Computed values

Calculations on tetragonal scandium strontium niobium oxide (ScSr2NbO6) [P4/mmm] with GGA-PBEsol (remark: doubtful) yield a mean electron mass of 0.42 m_e.

With GGA-PBEsol, we obtain for orthorhombic Li2HOCl [Pnma] a mean electron mass of 0.57 m_e.

Calculations on trigonal Pb5HgS3Te3 [P3m1] with r²SCAN yield a mean electron mass of 0.14 m_e.

With TPSS, we obtain for gamma-MgH2 [Pbcn] a mean electron mass of 0.54 m_e.

With GGA-PBEsol, we obtain for MgPb2TeO6 [Fm-3m] (+1.5% biaxial strain in the (001) plane) a mean electron mass of 0.46 m_e.

With GGA-PBEsol, we obtain for rhombohedral yttrium scandium oxide (YSc3O6) [R3] (remark: doubtful) a mean electron mass of 1.61 m_e.

With GGA-PBEsol, we obtain for monoclinic scandium copper indium oxide (ScCu2InO4) [C2/m] (under biaxial strain of +1% in the (010) plane) a mean electron mass of 0.50 m_e.

With r²SCAN, we obtain for Ge2Sn3SiN8 [Pm] (-0.75% biaxial strain in the (100) plane) a mean electron mass of 0.22 m_e.

Calculations on tetragonal lanthanum bismuth aluminum oxide (LaBiAl2O6) [P4/nbm] with PBE+D3(BJ) yield a mean electron mass of 0.57 m_e.

With PBE+D3(BJ), we obtain for In2SeS [P-6m2] (remark: doubtful: the differences between the cells may be largely numerical noise or rounding) a mean electron mass of 0.10 m_e.

With r²SCAN, we obtain for monoclinic ordered K0.5Na0.5H2N [Pm] a mean electron mass of 0.43 m_e.

With GLLB-SC, we obtain for an ultrathin sheet of SnBiSbTe4 (-1.5% equibiaxial in-plane strain) a mean electron mass of 0.13 m_e.

Calculations on GaAl5P5N [Cm] with GGA-PBE yield a mean electron mass of 0.25 m_e.

Calculations on tetragonal magnesium chromium oxide (MgCr2O4) [I4_1/amd] (under biaxial strain of +1% in the (001) plane) with r²SCAN yield a mean electron mass of 0.92 m_e.

With r²SCAN, we obtain for monoclinic Cd5ZnSSe5 [Cm] (uniaxial [010] strain of +2.4%, laterally clamped) a mean electron mass of 0.10 m_e.

With GGA-PBE, we obtain for orthorhombic yttrium indium aluminum nitride (YInAlN3) [Imm2] a mean electron mass of 0.15 m_e.